Computed values

A vacancy–tin defect pair (V_{N}–Sn_{Ga}) in GaN (charge +1, spin 1/2, about C1 symmetry, nucleus: Ga with 4 N at 1.93 to 1.95 Å, 6.51 Å from the atom with the most spin) was studied in DD-PBE0 on HSE06 geometries, where its quadrupole coupling eQVzz/h of ⁶⁹Ga equals -5.25 MHz and its net spin on the atom (in its Voronoi cell) equals 0.006 electrons. A fluorine–calcium defect pair (F_{O}–Ca_{Ga}) in β-Ga2O3 [C2/m] (charge +1, spin 1/2, on the O site with 3 Ga at a mean 1.91 Å and the Ga site with 6 O at a mean 2.00 Å, about C1 symmetry, nucleus: Ga with 6 O at 1.93 to 2.07 Å, 2.07 Å from the atom with the most spin) was studied in r2SCAN on HSE06 geometries, where its quadrupole coupling eQVzz/h of ⁶⁹Ga equals 12.6 MHz and its net spin on the atom (in its Voronoi cell) equals -0.006 electrons.